| compound | space group | system | functional | result |
|---|---|---|---|---|
| rocksalt MgTe | - | ε_[001] = -0.5%, uniaxial | mBEEF | median optical transition energy 4.936 eV; E_strain 0.180 meV/atom; uniaxial stress (+ tensile, − compressive) -0.430 GPa |
| Tl2ZnF4 | I4/mmm | (001) in-plane biaxial strain of +2% | DFT (PBEsol) | median optical transition energy 7.097 eV; E_strain 2.389 meV/atom; average of the two in-plane principal stresses (tension taken as positive) 1.394 GPa |
| IrAsTe | Pca2_1 | -2.25% uniaxial deformation along [010], cell otherwise fixed | DFT (r2SCAN) | median optical transition energy 3.848 eV; E_strain 10.58 meV/atom; uniaxial stress (+ tensile, − compressive) -7.701 GPa |
| BeCd2Te3 | Cmc2_1 | lattice fixed to that of BeHg2Te3 | DFT (PBEsol) | median optical transition energy 4.194 eV |
| La4TiZrO10 | Amm2 | - | DFT (r2SCAN) | median optical transition energy 8.265 eV |
| Ag4InGaAl2S8 | Amm2 | - | DFT (r2SCAN) | median optical transition energy 6.400 eV |
| Ag2O | Imma | - | DFT (r2SCAN) | median optical transition energy 3.411 eV |
| BaSrAgBi | F-43m | - | r2SCAN+rVV10 | median optical transition energy 0.940 eV |
| Kr | Fm-3m | 4 GPa | DFT (LDA) | median optical transition energy 12.07 eV |
| RbVBr6 | F-43m | on the lattice of CsVBr6 | DFT (r2SCAN) | median optical transition energy 1.612 eV |
| Lu2O3 | Cmcm | - | DFT (PBEsol) | median optical transition energy 8.583 eV |
| Cs4BiAsO5 | Cm | - | v2-sregTM | median optical transition energy 7.481 eV |
| Zn2CuGaSe4 | Fmm2 | - | Hartree-Fock | median optical transition energy 13.74 eV |
| SnCdSSe | P2/m | (001) in-plane biaxial strain of -2.4% | HLE17 | median optical transition energy 3.590 eV |
| Cu2BiSbS2Cl4 | Amm2 | - | r2SCAN+D3(BJ) | median optical transition energy 4.723 eV |
| ordered Mg0.5Cd0.5Se | Amm2 | (100)-plane biaxial strain: +1%, cell clamped out of plane | DFT (r2SCAN) | median optical transition energy 6.005 eV; E_strain 0.646 meV/atom; average of the two in-plane principal stresses (tension taken as positive) 0.498 GPa |